Crystal & Symmetry & Case & Theory & Remark & Result \\
\hline
iridium & Fm$\bar{3}$m, cubic & cleavage fracture along a (111) sheet of C_i defects, 3.91 C per nm² or 1 per 4 primitive cells of the plane, neutral cell, cut between atomic planes 2.22 Å apart, with C on the relaxed surface after cleaving & DFT (r2SCAN) & - & WF (of the face with C) 5.8 eV \\
titanium & P6$_3$/mmc, hexagonal & (1 1 $\bar{2}$ 11) face, unreconstructed, vicinal to (0001) & RPBE on rescaled PBEsol geometries & not checked against measurements & WF 3.6 eV \\